Computed values

LAK gives the neutral hydrogen interstitial in NbO2 in I41/a (supercell of 24 atoms, under niobium-rich conditions) (remark: doubtful: it includes the strain energy of another functional's geometry) a formation energy E_f of 1.43 eV.

PET-OMat-S+D3(BJ) (machine-learned potential) gives a neutral sulfur vacancy defect (next to 3 Sb) in BiS2Sb3Te4 in Cm (30-atom cell, chemical potentials of the pure elements) a formation energy E_f of 1.47 eV.

PET-OMAD-S (machine-learned potential) gives a neutral arsenic-on-sulfur antisite defect in Ag3AsS4 in P-43m (32-atom cell, chemical potentials of the pure elements) a formation energy E_f of 1.14 eV.

r2SCAN+D3(BJ) predicts that a neutral antimony vacancy defect (site 1 of 4) in Al2AsGa3Sb4 in Imm2 (50-atom cell, chemical potentials of the pure elements) (remark: doubtful: it includes the strain energy of another functional's geometry) has a formation energy E_f of 3.57 eV.